Compound	Symmetry	Case	Method	Orientation-averaged phonon thermal conductivity at room temperature from r²SCAN Boltzmann transport calculations [W/(m·K)]	Lattice thermal conductivity along the least conductive direction at room temperature (r2SCAN) [W/(m·K)]	r2SCAN anisotropy ratio (max/min) of the lattice thermal conductivity κ_L at room temperature	Mean fractional phonon linewidth ⟨Γ/ω⟩ at room temperature from r²SCAN [%]	Ratio of coherence conductivity κ_c to total lattice thermal conductivity κ_L at room temperature (BTE with the r2SCAN functional) [%]
KGa5N5H	#156	temperature: 300	Boltzmann equation in r2SCAN	39.08	8.63	6.3	0.5	0.32